Simulation summary

rev-vdW-DF2//r2SCAN+rVV10 run on HfCp2Cl2 adsorbed on amorphous SiO2 with 4.1 Si-CH3 per nm², non-dissociative adsorption, θ = 0.69 nm⁻² (remark: not checked against measurements; one small patch, and a learned potential made the glass) finished: adsorption energy (negative if bound) = -0.65 eV
rev-vdW-DF2//r2SCAN+rVV10 run on MoF6/α-Al2O3(0001) adsorption system, bare surface, non-dissociative adsorption, θ = 0.73 nm⁻² (remark: not checked against measurements; partly dissociated, with a bond stretched by over 18%; at best metastable, as a reacted form is lower in r2SCAN+rVV10; a bond of the surface opens) finished: adsorption energy (negative if bound) = -2.02 eV
rev-vdW-DF2//r2SCAN+rVV10 run on HfCl4 adsorbed on bare amorphous HfO2, coverage 0.84 per nm², intact (remark: not checked against measurements; partly dissociated, with a bond stretched by over 18%; one small patch, and a learned potential made the glass; at best metastable, as a reacted form is lower in r2SCAN+rVV10) finished: adsorption energy (negative if bound) = -3.18 eV
CCSD(T)-corrected RPA+rSE//r2SCAN+rVV10 run on CO adsorbed on Si(111), with one H on each top Si atom, coverage 0.87 per nm², intact (remark: not checked against measurements) finished: adsorption energy (negative if bound) = -0.07 eV
r2SCAN+rVV10//rev-vdW-DF2 run on adsorbed H2 on Mo(110) with preadsorbed N(CH3)2 at 2.7 per nm², supercell area of 1.12 nm² (remark: the same calculation in rev-vdW-DF2 missed its lab check on clean surfaces; an adsorbed state may be short-lived) finished: adsorption energy (negative if bound) = -0.50 eV